DFT results

r2SCAN run on dicopper antimonide (P4/nmm), -1.5% uniaxial strain along [110] finished: strain averaged over the two transverse directions = 0.526 %
PBEsol run on Co4Hf4Si7 (I4/mmm), +2% uniaxial strain along [001] finished: strain averaged over the two transverse directions = -0.365 %
PBE run on 10H-zinc monosulfide, +1.2% uniaxial strain along [0001] finished: strain averaged over the two transverse directions = -0.268 %
PBE+D3(BJ) run on ordered W0.5Mo0.5O2 (P-6m2), +1% uniaxial strain along [1-100] finished: strain averaged over the two transverse directions = -0.223 %
PBEsol run on MoWAl2N4 (P3m1), -0.75% uniaxial strain along [0001] finished: strain averaged over the two transverse directions = 0.249 %
PBE run on Al2NP (P3m1), +2.4% uniaxial strain along [1-100] finished: strain averaged over the two transverse directions = -0.552 %
r2SCAN run on CSiO4 (I41md), -1.2% uniaxial strain along [110] finished: strain averaged over the two transverse directions = 0.485 %
PBEsol run on tetragonal BaNi2As2 (I4/mmm), -1.2% uniaxial strain along [110] finished: strain averaged over the two transverse directions = 0.518 %
PBEsol run on Th2Co17 (R-3m), -3% uniaxial strain along [11-20] finished: strain averaged over the two transverse directions = 1.046 %
PBE run on CoNi4Si10 (R-3m), -3% uniaxial strain along [0001] finished: strain averaged over the two transverse directions = 0.770 %
PBE run on rhombohedral perovskite potassium metaniobate, +2% uniaxial strain along [0001] finished: strain averaged over the two transverse directions = -0.298 %
LDA run on WC-type molybdenum monophosphide, -0.8% uniaxial strain along [0001] finished: strain averaged over the two transverse directions = 0.267 %